Measurements on Ag (Fm-3m) find a bulk modulus of 103.6 GPa (single crystal, from (C11+2C12)/3, ultrasonic). According to DFT-r2SCAN, silver (Fm3̄m) has a bulk modulus B0 of 105 GPa.